Computed values

Ca2GeO4 (Ama2) / r2SCAN meta-GGA / computed Eg (direct): 4.249 eV
LaAuSn (P6₃/mmc) / r2SCAN meta-GGA / ρλ product along [001]: 263.1 10⁻¹⁶ Ω m²
GaAl6Sb7 (I-4m2) / HSE06 hybrid DFT / computed bandgap energy: 1.6 eV
CH4 (I-43m), at 1 GPa / HSE06+D3 / computed Eg (direct): 9.700 eV
ScInN2 (P4/nmm) / DFT-LDA / me*: 0.29 mₑ
InGaAl₄N₆ (P3m1) / r²SCAN0 / computed Eg (direct): 3.533 eV
Hf₂Ti₂CN₃ (P4mm) / optB88-vdW / heat of formation: -1.9 eV atom⁻¹
wurtzite MgTe, under biaxial strain of -0.75% in the (0001) plane / HSE12s (remark: without LO-TO splitting) / maximum zone-center phonon frequency (no LO-TO splitting): 270 cm^-1
Cu2HgSnSe3Te (Cm) / DFT (PBEsol) / DOS near EF (about ±0.2 eV): 0.089 states/eV per atom
BaGeSi (P-6m2) / rev-vdW-DF2 / heat of formation: -0.4 eV atom⁻¹
Pd₄Se (P4̄2₁c) / PET-OMat-S (machine-learned potential) (remark: without LO-TO splitting) / maximum zone-center phonon frequency (no LO-TO splitting): 218 cm^-1
CsScSTe (R3m) / rSCAN / computed bandgap energy: 1.0 eV
BaMgSbF (P4/nmm) / DSH / computed Eg (direct): 2.095 eV
CV₂ (P3̄m1), uniaxially strained by -1.2% along [112̄0] / MS-B86bl / DOS near EF (about ±0.2 eV): 0.420 states/eV per atom / elastic strain energy: 1.697 meV per atom / uniaxial tensile stress (negative in compression): -4.600 GPa
Pt₂Cu (P6₃/mmc) / EAM (force field) / volume: 14 Å^3/atom
CsCa₂TaO₅ (Immm) / DFT (PBEsol) / K0: 116 GPa